Simulation summary

D022 Ni3Ta, (101)-oriented single crystal, current in the (101) plane at 90° to [010], completely diffuse boundary scattering at the surfaces by r²SCAN + a Boltzmann size-effect model (remark: not checked against measurements; its bulk resistivity comes from a calculation that missed its lab check) => square-wire resistivity at 295 K and 5 nm linewidth 40.7 uOhm cm, square-wire resistivity at 295 K and 10 nm linewidth 25.6 uOhm cm, square-wire resistivity at 295 K and 20 nm linewidth 17.9 uOhm cm
tetragonal Ni2B in I4/mcm, tetragonal, (100) single crystal, transport along [001], fully diffuse surface scattering (p = 0) by r²SCAN + a Boltzmann size-effect model (remark: not checked against measurements; its bulk resistivity comes from a calculation that missed its lab check) => square-wire resistivity at 295 K and 5 nm linewidth 15.2 uOhm cm, square-wire resistivity at 295 K and 10 nm linewidth 10.7 uOhm cm, square-wire resistivity at 295 K and 20 nm linewidth 8.41 uOhm cm
hexagonal ReB2 in P63/mmc, (10-10) top surface, current in that plane and perpendicular to [-12-10], single crystal with fully diffuse surfaces by r²SCAN + a Boltzmann size-effect model (remark: not checked against measurements; its bulk resistivity comes from a calculation that missed its lab check) => square-wire resistivity at 295 K and 5 nm linewidth 7.30 uOhm cm, square-wire resistivity at 295 K and 10 nm linewidth 5.08 uOhm cm, square-wire resistivity at 295 K and 20 nm linewidth 3.94 uOhm cm
CsCl-type PdLu in Pm-3m, cubic, single-crystalline, specularity parameter p = 0, average over crystal orientations by PBEsol + a Boltzmann size-effect model (remark: not checked against measurements; its bulk resistivity comes from a calculation that missed its lab check; the phonons aren't converged) => square-wire resistivity at 295 K and 5 nm linewidth 25.1 uOhm cm, square-wire resistivity at 295 K and 10 nm linewidth 16.2 uOhm cm, square-wire resistivity at 295 K and 20 nm linewidth 11.9 uOhm cm, square-wire resistivity at 295 K and 50 nm linewidth 9.36 uOhm cm
L12 ZrAl3, (110)-oriented single crystal, current in the (110) plane at 90° to [001], completely diffuse boundary scattering at the surfaces by r²SCAN + a Boltzmann size-effect model (remark: not checked against measurements; its bulk resistivity comes from a calculation that missed its lab check) => square-wire resistivity at 295 K and 5 nm linewidth 27.3 uOhm cm, square-wire resistivity at 295 K and 10 nm linewidth 18.6 uOhm cm, square-wire resistivity at 295 K and 20 nm linewidth 14.1 uOhm cm
ZrGa2-type TiAl2, (001)-oriented top face, current direction [100], single-crystalline, specularity p = 0, a axis shorter than b by r²SCAN + a Boltzmann size-effect model (remark: not checked against measurements; its bulk resistivity comes from a calculation that missed its lab check) => square-wire resistivity at 295 K and 5 nm linewidth 40.6 uOhm cm, square-wire resistivity at 295 K and 10 nm linewidth 26.0 uOhm cm, square-wire resistivity at 295 K and 20 nm linewidth 18.6 uOhm cm
PdIn in Pm-3m, averaged over orientations, single crystal with fully diffuse surfaces by r²SCAN + spin-orbit coupling + a Boltzmann size-effect model (remark: not checked against measurements; its bulk resistivity comes from a calculation that missed its lab check) => square-wire resistivity at 295 K and 5 nm linewidth 28.4 uOhm cm, square-wire resistivity at 295 K and 10 nm linewidth 19.3 uOhm cm, square-wire resistivity at 295 K and 20 nm linewidth 14.8 uOhm cm, square-wire resistivity at 295 K and 50 nm linewidth 12.1 uOhm cm
cubic InCu4Mg in F-43m, cubic, (110) single crystal, transport along [1-10], fully diffuse surface scattering (p = 0) by r²SCAN + a Boltzmann size-effect model (remark: not checked against measurements; its bulk resistivity comes from a calculation that missed its lab check) => square-wire resistivity at 295 K and 5 nm linewidth 22.8 uOhm cm, square-wire resistivity at 295 K and 10 nm linewidth 16.0 uOhm cm, square-wire resistivity at 295 K and 20 nm linewidth 12.5 uOhm cm
orthorhombic IrZr in Cmcm, orthorhombic, (101) single crystal, transport along [10-1], fully diffuse surface scattering (p = 0) by r²SCAN + a Boltzmann size-effect model (remark: not checked against measurements; its bulk resistivity comes from a calculation that missed its lab check) => square-wire resistivity at 295 K and 5 nm linewidth 42.8 uOhm cm, square-wire resistivity at 295 K and 10 nm linewidth 27.5 uOhm cm, square-wire resistivity at 295 K and 20 nm linewidth 19.5 uOhm cm
tetragonal Al2Zn2Ca in I4/mmm, tetragonal, single-crystalline, specularity parameter p = 0, average over crystal orientations by RPBE + a Boltzmann size-effect model (remark: not checked against measurements; its bulk resistivity comes from a calculation that missed its lab check) => square-wire resistivity at 295 K and 5 nm linewidth 33.8 uOhm cm, square-wire resistivity at 295 K and 10 nm linewidth 21.7 uOhm cm, square-wire resistivity at 295 K and 20 nm linewidth 15.5 uOhm cm, square-wire resistivity at 295 K and 50 nm linewidth 11.9 uOhm cm
B2 ScAl in Pm-3m, (110) top surface, current in that plane and perpendicular to [001], single crystal with fully diffuse surfaces by r²SCAN + a Boltzmann size-effect model (remark: not checked against measurements; its bulk resistivity comes from a calculation that missed its lab check) => square-wire resistivity at 295 K and 5 nm linewidth 49.7 uOhm cm, square-wire resistivity at 295 K and 10 nm linewidth 32.3 uOhm cm, square-wire resistivity at 295 K and 20 nm linewidth 23.2 uOhm cm
body-centered tetragonal In, (100) single crystal, transport along [010], fully diffuse surface scattering (p = 0) by r²SCAN + a Boltzmann size-effect model (remark: not checked against measurements) => square-wire resistivity at 295 K and 5 nm linewidth 25.5 uOhm cm, square-wire resistivity at 295 K and 10 nm linewidth 17.3 uOhm cm, square-wire resistivity at 295 K and 20 nm linewidth 13.4 uOhm cm
CrB-type NiB, (110)-oriented single crystal, current in the (110) plane at 90° to [001], completely diffuse boundary scattering at the surfaces by r²SCAN + a Boltzmann size-effect model (remark: not checked against measurements; its bulk resistivity comes from a calculation that missed its lab check) => square-wire resistivity at 295 K and 5 nm linewidth 37.1 uOhm cm, square-wire resistivity at 295 K and 10 nm linewidth 23.0 uOhm cm, square-wire resistivity at 295 K and 20 nm linewidth 16.0 uOhm cm
half-Heusler MgAuSn in F-43m, (110) top surface, current along [1-10], single crystal with fully diffuse surfaces by r²SCAN + a Boltzmann size-effect model (remark: not checked against measurements; its bulk resistivity comes from a calculation that missed its lab check) => square-wire resistivity at 295 K and 5 nm linewidth 32.7 uOhm cm, square-wire resistivity at 295 K and 10 nm linewidth 19.8 uOhm cm, square-wire resistivity at 295 K and 20 nm linewidth 13.2 uOhm cm
orthorhombic SnNi3 in Pmmn, orthorhombic, top-surface normal (001), J in the surface plane, J ⊥ [100], single crystal, p = 0, b > a setting by r²SCAN + a Boltzmann size-effect model (remark: not checked against measurements; its bulk resistivity comes from a calculation that missed its lab check) => square-wire resistivity at 295 K and 5 nm linewidth 40.0 uOhm cm, square-wire resistivity at 295 K and 10 nm linewidth 24.5 uOhm cm, square-wire resistivity at 295 K and 20 nm linewidth 16.6 uOhm cm
Mg2Rh in I4/mmm, (110) top surface, current in that plane and perpendicular to [1-10], single crystal with fully diffuse surfaces by r²SCAN + a Boltzmann size-effect model (remark: not checked against measurements; its bulk resistivity comes from a calculation that missed its lab check) => square-wire resistivity at 295 K and 5 nm linewidth 24.4 uOhm cm, square-wire resistivity at 295 K and 10 nm linewidth 14.3 uOhm cm, square-wire resistivity at 295 K and 20 nm linewidth 9.23 uOhm cm
hcp Mg, (10-11) single crystal, transport along [-12-10], fully diffuse surface scattering (p = 0) by r²SCAN + a Boltzmann size-effect model (remark: not checked against measurements) => square-wire resistivity at 295 K and 5 nm linewidth 20.7 uOhm cm, square-wire resistivity at 295 K and 10 nm linewidth 12.8 uOhm cm, square-wire resistivity at 295 K and 20 nm linewidth 8.73 uOhm cm
L12 Ir3Sc in Pm-3m, cubic, (001)-oriented single crystal, current in the (001) plane at 90° to [100], completely diffuse boundary scattering at the surfaces by r²SCAN + a Boltzmann size-effect model (remark: not checked against measurements; its bulk resistivity comes from a calculation that missed its lab check) => square-wire resistivity at 295 K and 5 nm linewidth 36.1 uOhm cm, square-wire resistivity at 295 K and 10 nm linewidth 28.6 uOhm cm, square-wire resistivity at 295 K and 20 nm linewidth 24.8 uOhm cm
rock salt ZrN in Fm-3m, cubic, single-crystalline, specularity parameter p = 0, average over crystal orientations by PBEsol + a Boltzmann size-effect model (remark: not checked against measurements; its bulk resistivity comes from a calculation that missed its lab check) => square-wire resistivity at 295 K and 5 nm linewidth 23.8 uOhm cm, square-wire resistivity at 295 K and 10 nm linewidth 17.0 uOhm cm, square-wire resistivity at 295 K and 20 nm linewidth 13.7 uOhm cm, square-wire resistivity at 295 K and 50 nm linewidth 11.9 uOhm cm
L12 AlZr3, single-crystalline, specularity parameter p = 0, average over crystal orientations by RPBE + a Boltzmann size-effect model (remark: not checked against measurements; its bulk resistivity comes from a calculation that missed its lab check) => square-wire resistivity at 295 K and 5 nm linewidth 63.3 uOhm cm, square-wire resistivity at 295 K and 10 nm linewidth 48.4 uOhm cm, square-wire resistivity at 295 K and 20 nm linewidth 41.2 uOhm cm, square-wire resistivity at 295 K and 50 nm linewidth 37.2 uOhm cm
cubic Ga2RhLi in Fm-3m, cubic, (111) single crystal, transport along [10-1], fully diffuse surface scattering (p = 0) by r²SCAN + a Boltzmann size-effect model (remark: not checked against measurements; its bulk resistivity comes from a calculation that missed its lab check) => square-wire resistivity at 295 K and 5 nm linewidth 33.2 uOhm cm, square-wire resistivity at 295 K and 10 nm linewidth 24.4 uOhm cm, square-wire resistivity at 295 K and 20 nm linewidth 20.2 uOhm cm
half-Heusler PdMgSb, (110)-oriented single crystal, current in the (110) plane at 90° to [1-10], completely diffuse boundary scattering at the surfaces by r²SCAN + a Boltzmann size-effect model (remark: not checked against measurements; its bulk resistivity comes from a calculation that missed its lab check) => square-wire resistivity at 295 K and 5 nm linewidth 30.1 uOhm cm, square-wire resistivity at 295 K and 10 nm linewidth 20.6 uOhm cm, square-wire resistivity at 295 K and 20 nm linewidth 15.4 uOhm cm
YAu2Si2 in I4/mmm, (110) top surface, current in that plane and perpendicular to [1-11], single crystal with fully diffuse surfaces by r²SCAN + a Boltzmann size-effect model (remark: not checked against measurements; its bulk resistivity comes from a calculation that missed its lab check) => square-wire resistivity at 295 K and 5 nm linewidth 54.8 uOhm cm, square-wire resistivity at 295 K and 10 nm linewidth 36.3 uOhm cm, square-wire resistivity at 295 K and 20 nm linewidth 26.9 uOhm cm
anti-rutile Ti2N, (110)-oriented single crystal, current in the (110) plane at 90° to [001], completely diffuse boundary scattering at the surfaces by r²SCAN + a Boltzmann size-effect model (remark: not checked against measurements; its bulk resistivity comes from a calculation that missed its lab check) => square-wire resistivity at 295 K and 5 nm linewidth 80.4 uOhm cm, square-wire resistivity at 295 K and 10 nm linewidth 58.3 uOhm cm, square-wire resistivity at 295 K and 20 nm linewidth 47.3 uOhm cm